First-principles data

## IrFe4Ru4 in I4/mmm
DFT-r2SCAN results
remark: doubtful
E_mix (ref. IrRu₈ and IrFe₈, both I4/mmm): 73.31 meV atom⁻¹